Simulation summary

| compound | symmetry | case | functional | surface energy [J/m²] |
|---|---|---|---|---|
| In2SnTe | I-42d | (102) surface | r2SCAN | 0.42 |
| (001)-oriented monoclinic ordered AgTe0.5S1.5 surface | Cc, No. 9 | - | r2SCAN+rVV10 | 0.42 |
| ZrTiVMn3 | P-3m1 | (01-13) surface | r2SCAN | 2.12 |
| (11-21)-oriented hexagonal V4CP2 surface | P-62m, No. 189 | - | r2SCAN | 2.08 |